Calculations on B diffusion along the Σ11 (332)[1-10] symmetric tilt grain boundary in bcc Mo with DFT-r2SCAN (remark: this method missed its lab check) yield a migration barrier of the interstitial B (along [1-10]) of 2.19 eV and a migration barrier of the interstitial B (along [11-3]) of 0.93 eV.